First-principles data

Q: What does PET-MAD-S 1.6 (machine-learned potential) give for monoclinic ordered Sc0.5In0.5N [C2/m]?
A: The atomic volume is 12 Å³ per atom.

Q: What does PBE+D3(BJ) give for trigonal W3NbS4Te4 [P3m1] (+2.4% equibiaxial strain in (0001)) (remark: doubtful)?
A: The DOS within ~0.4 eV of EF is 0.241 states/eV per atom.